Simulation summary

crystal, system, functional, remark, "log10 of the rate constant of crossing the barrier in s⁻¹ (from the adsorbed state, 100 °C)", "log10 of the rate constant of crossing the barrier in s⁻¹ (from the adsorbed state, 200 °C)", "log10 of the rate constant of crossing the barrier in s⁻¹ (from the adsorbed state, 300 °C)", "log10 of the rate constant of crossing the barrier in s⁻¹ (from the adsorbed state, 400 °C)"
α-cristobalite SiO2(101) surface with 4.9 single silanol groups/nm², "reaction O-AlEt2* + N2H4 → O-AlEt(NHNH2)* + C2H6 (co-reactant's ligand exchange; following O-H* + AlEt3 → O-AlEt2* + C2H6; the grafted Al is bonded to one O and one OH of the surface), slab area 1.63 nm² per cell", transition-state theory on HSE06-D3(BJ)//r2SCAN+rVV10, r2SCAN+rVV10 missed its lab check on barriers, 1.8, 4.0, 5.5, 6.5